With r2SCAN meta-GGA, we obtain for fcc niobium dihydride (uniaxially strained by +1.2% along [001]) (remark: without LO-TO splitting) a maximum zone-center phonon frequency (no LO-TO splitting) of 1288 cm-1.